Crystal  Symmetry  Case  Method  Remark  Surface energy [J/m²]  lab value
Ca₃Mg₈RuRh₃(101) surface  I4/mmm, no. 139  -  DFT-r2SCAN  -  0.9  -
BaCuScSe₃(130) surface  Cmcm, no. 63  -  DFT-r2SCAN  -  0.4  -
VCoNi₂(010) surface  Cmcm, no. 63  -  DFT-r2SCAN  -  2.5  -
Li₂BeSiC₂(112) surface  I4̄2d, no. 122  -  DFT-r2SCAN  may be polar  1.7  -
Ti4AlO2  P63/mmc  (10-11) surface  DFT-r2SCAN  -  2.0  -
TlCaPb₂SnV₃O₁₂(010) surface  P1̄, no. 2  -  DFT-r2SCAN  -  0.3  -
Zr₂CuSi₂PSe(001) surface  P4/nmm, no. 129  -  r2SCAN+rVV10  -  0.3  -
Ca₃(PO₄)₂(010) surface  P2₁/c, no. 14  -  DFT-r2SCAN  perhaps lowered by a distortion  0.7  -
Ga₂SiO₄(110) surface  Pna2₁, no. 33  -  DFT-r2SCAN  -  0.6  -
Mg₃CdV₂F₁₂(110) surface  Cmm2, no. 35  -  r2SCAN+U  -  0.8  -
clathrate-I Ge(310) surface  -  -  DFT-r2SCAN  perhaps lowered by a distortion  1.0  Ge (Fd-3m): surface energy = 1.06 J/m² ({111} implied)
Ca₇Nb₂O₁₂(010) surface  P2/c, no. 13  -  DFT-r2SCAN  -  0.9  -
NiPt₃Si₄(111) surface  Pm, no. 6  treated as non-magnetic  DFT-r2SCAN  -  1.4  -
Zr4C3Te2  P63/mmc  (0001) surface  DFT-r2SCAN  -  0.0  -
Cu₄SiP₁₁(101) surface  P4̄, no. 81  -  DFT-r2SCAN  -  0.8  -
SnTe₃(102) surface  P4/mmm, no. 123  -  r2SCAN+rVV10  perhaps lowered by a distortion  0.3  -
SrCu9Al4  R3c  (01-12) surface  DFT-r2SCAN  -  1.4  -
Cu₂SiTe₃(110) surface  Cc, no. 9  -  r2SCAN+rVV10  -  0.5  -
CdScO₂(0001) surface  R3̄m, no. 166  -  DFT-r2SCAN  -  0.5  -
Zr₃Zn₁₇(100) surface  Im3̄, no. 204  -  DFT-r2SCAN  -  1.3  -
Ni(NO₃)₂(101̄) surface  C2/c, no. 15  -  r2SCAN+U+rVV10  -  0.4  -
LaPtCd2  Cmcm  (112) surface  r2SCAN+rVV10  -  1.2  -
Cs₈Pb₇HgBr₂₄(101̄) surface  P1̄, no. 2  -  r2SCAN+rVV10  -  0.2  -
CaSc₇V₇O₂₈(SO₄)  Fmm2, no. 42  (110) face  DFT-r2SCAN  -  0.8  -
Sc₂Ti₃Ge₄(100) surface  Pnma, no. 62  -  DFT-r2SCAN  -  1.7  -
AlTi6O3  P63/mmc  (10-13) surface  DFT-r2SCAN  -  2.1  -
HoWO₄Br(100) surface  P1̄, no. 2  -  DFT-r2SCAN  -  0.5  -
AgZn₂AlS₄(101) surface  I4̄2m, no. 121  -  DFT-r2SCAN  may be polar  0.8  -
Nb3MoTe2  P4mm  (001) surface  r2SCAN+rVV10  -  0.2  -
BaLaBiBeS₅(210) surface  P2₁2₁2₁, no. 19  -  r2SCAN+rVV10  -  0.6  -
Cu₃Ta₇O₁₉(101̄0) surface  P6₃/m, no. 176  -  DFT-PBEsol  may be polar  1.1  -
LaP(112̄2) surface  P6₃/mmc, no. 194  -  DFT-r2SCAN  may be polar  1.1  -